First-principles data

cubic cesium lithium molybdate by r2SCAN+rVV10 => density 3.40 g/cm3, energy relative to competing phases 11 meV per atom, cohesive energy of the solid 5.15 eV/atom